Calculated properties

rev-vdW-DF2 gives the bond-breaking step HCOOH* → HCOO* + hydrogen adatom on iridium (111) with a preadsorbed PF3 density of 2.9 nm⁻² (A = 1.03 nm²) (remark: this method missed its lab check on clean surfaces' barriers) a forward barrier Ea,fwd, referenced to the adsorbed reactant of 0.40 eV, an ETS − E(separately adsorbed products) of 0.95 eV and a transition-state destabilization relative to the clean surface, both energies referenced to the gas (positive = less stable) of -0.01 eV.
r2SCAN+rVV10 gives the band of the Si-O stretch of OH bonded to Hf and Si (one mode per cell) at the reacting site after the step Hf-O-H* + SiH3(NiPr2) → Hf-O-SiH3* + HNiPr2 (earlier: HfCl4 binds at O-H and loses Cl as HCl, then H2O replaces the grafted group's Cl with OH, releasing HCl (three times)) on α-cristobalite SiO2(101) with a single-silanol density of 4.9 nm⁻² (simulation cell of 1.6 nm²) (remark: the product may have lower forms) a bond length averaged over the stretching bonds of 1.669 Å and a bond-projected interatomic force constant in Cartesian coordinates of 19.9 eV/Å².